Calculated properties

Compound  Space group  Theory  Heat of formation [eV per atom]  expt.
Li₂HgSn  No. 216  r2SCAN meta-GGA  -0.35  -
NH₄H₂PO₂  No. 67  r²SCAN+D4  -0.86  formation enthalpy -0.7806 eV/atom (298 K)